Computed values

Q: What does LDA give for a neutral As antisite on the Ta site in TaAsO5 (space group Pnma) (supercell size: 28 atoms, reference: pure elements) (remark: doubtful: it includes the strain energy of another functional's geometry)?
A: The E_f is 8.78 eV.

Task: estimate the PBEsol result for a neutral Ge vacancy in Ge3N4 (space group I-43d) (28-atom cell, Ge-rich) (remark: doubtful: it includes the strain energy of another functional's geometry).
Answer: E_f 7.62 eV

Task: estimate the SevenNet-0 (machine-learned potential) result for a neutral S vacancy (site 1 of 2) in Cd5S2SeTe2 (space group Cm) (30-atom cell, from the pure elements).
Answer: E_f 2.51 eV

Task: estimate the rev-vdW-DF2 result for a neutral S interstitial in TaWS2Se2 (space group P3m1) (supercell size: 24 atoms, reference: pure elements) (remark: doubtful: it includes the strain energy of another functional's geometry).
Answer: E_f 1.56 eV

Task: estimate the r2SCAN result for a neutral vacant Mg site (8-fold site) in ordered LiMg0.75Cd0.25 (space group R-3m) (supercell size: 32 atoms, reference: pure elements) (remark: doubtful: it includes the strain energy of another functional's geometry).
Answer: E_f 0.68 eV

Q: What does r2SCAN give for a neutral F interstitial defect in wurtzite aluminum monophosphide (36-atom supercell, Al-rich conditions)?
A: The E_f is -1.90 eV.

Q: What does PBEsol give for a neutral vacant Cu site in chalcopyrite CGSe (space group I-42d) (supercell size: 32 atoms, reference: pure elements)?
A: The E_f is 0.43 eV.

Q: What does RPBE give for a neutral Cd antisite on the Mg site in ordered Mg0.5Cd0.5Ag (space group Fm-3m) (supercell size: 32 atoms, reference: pure elements) (remark: doubtful: it includes the strain energy of another functional's geometry)?
A: The E_f is 0.53 eV.

Task: estimate the MACE-MPA-0 (machine-learned potential) result for a neutral vacant N site in trinickel nitride (space group P6322) (24-atom supercell, Ni-rich conditions).
Answer: E_f 0.24 eV

Q: What does PBEsol give for a neutral P antisite on the As site in ordered AlP0.5As0.5 (space group Cm) (-3.6% biaxial strain in the (11-20) plane (cubic {110}), 36-atom supercell, referenced to the pure elements)?
A: The E_f is -0.41 eV.

Q: What does PBE+D3(BJ) give for a neutral vacant Se site (site 6 of 7) in ordered MoS0.25Se1.75 (space group P3m1) (supercell size: 36 atoms, reference: pure elements)?
A: The E_f is 3.01 eV.

Q: What does PBE give for a neutral vacant Sb site (site 1 of 2) in In3PSb2 (space group P3m1) (supercell size: 24 atoms, reference: pure elements)?
A: The E_f is 1.92 eV.

Q: What does LDA give for a neutral vacant Ti site in ScTiH4 (scandium titanium hydride) (space group R-3m) (supercell size: 24 atoms, reference: pure elements) (remark: doubtful: it includes the strain energy of another functional's geometry)?
A: The E_f is 3.28 eV.

Task: estimate the PBEsol result for a neutral Te interstitial in TeSe5 (space group P1) (30-atom cell, Te-rich).
Answer: E_f 2.00 eV

Task: estimate the r2SCAN+rVV10 result for a neutral F interstitial defect in rock-salt lead monotelluride (32-atom supercell, Te-rich conditions) (remark: doubtful: it includes the strain energy of another functional's geometry).
Answer: E_f -2.37 eV

Task: estimate the PBEsol result for a neutral vacant Ti site (next to 3 C and 3 N) in Ti3CN2 (space group P-3m1) (supercell size: 24 atoms, reference: pure elements) (remark: doubtful: it includes the strain energy of another functional's geometry).
Answer: E_f 5.94 eV

Task: estimate the RPBE result for a neutral vacant Ga site (next to 6 Ga and 6 Ge) in Ga3Ge2 (gallium germanide) (space group R-3m) (35-atom supercell, Ga-rich conditions) (remark: doubtful: it includes the strain energy of another functional's geometry).
Answer: E_f -0.15 eV

Q: What does LDA give for a neutral vacant O site in rutile-type iridium(IV) oxide (24-atom supercell, Ir-rich conditions) (remark: doubtful: it includes the strain energy of another functional's geometry)?
A: The E_f is 2.39 eV.

Q: What does PBE+D3(BJ) give for a neutral Mo interstitial in MoNbS4 (molybdenum niobium sulfide) (space group P-6m2) (supercell size: 24 atoms, reference: pure elements)?
A: The E_f is -0.43 eV.

Q: What does PET-OMAD-S (machine-learned potential) give for a neutral Pb vacancy in Sn2PbSeTe2 (space group P3m1) (24-atom cell, from the pure elements)?
A: The E_f is 1.10 eV.

Q: What does WC give for a neutral vacant Li site (site 2 of 6) in Li11Mg intermetallic (space group P-6m2) (48-atom supercell, Li-rich conditions) (remark: doubtful: it includes the strain energy of another functional's geometry)?
A: The E_f is 0.49 eV.

Task: estimate the PBE result for a neutral Se vacancy (next to 4 Mg) in MgZnSSe (space group P3m1) (48-atom cell, from the pure elements).
Answer: E_f 3.67 eV

Task: estimate the PBEsol+D3(BJ) result for a neutral O vacancy (site 3 of 3) in GeSi3O8 (space group Cmmm) (24-atom cell, from the pure elements) (remark: doubtful: it includes the strain energy of another functional's geometry).
Answer: E_f 6.52 eV

Q: What does PBE give for a neutral vacant Ti site in Ti4H5 (titanium hydride) (space group P-42m) (36-atom supercell, H-rich conditions)?
A: The E_f is 1.56 eV.

Q: What does SCAN give for a neutral Ga antisite on the Al site in Al2InGa3N3P3 (space group P31m) (supercell size: 36 atoms, reference: pure elements) (remark: doubtful: it includes the strain energy of another functional's geometry)?
A: The E_f is 1.58 eV.

Task: estimate the LDA result for a neutral vacant O site in cadmium monoxide (space group Fm-3m) (32-atom supercell, O-rich conditions).
Answer: E_f 3.00 eV

Task: estimate the rSCAN result for a neutral Ge antisite on the Si site (next to 4 C) in Si2CGe (space group R3m) (supercell size: 32 atoms, reference: pure elements) (remark: doubtful: it includes the strain energy of another functional's geometry).
Answer: E_f 0.82 eV

Task: estimate the PBEsol result for a neutral vacant S site (site 3 of 3) in ordered CdS0.875Se0.125 (space group Cmmm) (supercell size: 32 atoms, reference: pure elements).
Answer: E_f 2.11 eV

Q: What does PBE give for a neutral vacant Ti site in TiPtSi (titanium platinum silicide) (space group Pnma) (supercell size: 24 atoms, reference: pure elements) (remark: doubtful: it includes the strain energy of another functional's geometry)?
A: The E_f is 3.06 eV.

Q: What does r2SCAN give for a neutral Si antisite on the Sn site in ordered Sn0.5Ge0.25Si0.25O2 (space group C2) (supercell size: 24 atoms, reference: pure elements) (remark: doubtful)?
A: The E_f is -4.55 eV.

Task: estimate the PET-OMat-S (machine-learned potential) result for a neutral vacant C site (site 1 of 4) in ordered Sn0.75Si1.25GeC (space group P3m1) (supercell size: 48 atoms, reference: pure elements).
Answer: E_f -0.05 eV

Task: estimate the PBE+D3(BJ) result for a neutral vacant Sb site (site 1 of 4) in ordered Sb2S0.5Te2.5 (space group P1) (supercell size: 30 atoms, reference: pure elements).
Answer: E_f 1.52 eV